| Compound | Symmetry | System | Functional | Result |
|---|---|---|---|---|
| MgZrPdCu | #216 | - | DFT-r2SCAN | formation enthalpy -0.4 eV/atom |
| Cu2HgSiS4 (100) | #121 | 5.4 Å slab | DFT-PBEsol | mean distance to the closest neighbouring atom 2.173 Å; z_max − z_min of the slab's atomic positions 5.211 Å; minimum distance between any two atoms 2.065 Å |